First-principles data

* LiCr(TeO3)2 (P3): r2SCAN+U, with HSE06's ε∞ εs 9.0
* tetragonal WRh₂O₆ (P4₂/mnm): r2SCAN+U εs 19.9
* rhombohedral Bi₂O₃ (bismuth sesquioxide) (R-3c): r2SCANh εs 45.4 [lab value: Bi2O3 (P21/c): static permittivity = 18.2 (298 K, at 2 MHz)]
* rhombohedral TaInO₃ (R-3): r2SCANh εs 22.3